Calculated properties

r²SCAN+rVV10 predicts that a freestanding Hf0.5Zr0.5O2 membrane with (001) faces and 6 cation layers, derived from the antipolar orthorhombic Pbca polymorph (10.0 × 5.2 × 5.1 Å cell setting, Hf/Zr ordered in alternate layers, substitutional NH on 2 O site(s) per 53 Å² of each surface) (remark: not checked against measurements) has a cation-plane spacing d(1–2), numbered from the outermost plane, mean of top and bottom of 2.475 Å, a cation-plane spacing d(2–3), numbered from the outermost plane, mean of top and bottom of 2.539 Å and a cation-plane spacing d(3–4), numbered from the outermost plane, mean of top and bottom of 2.535 Å.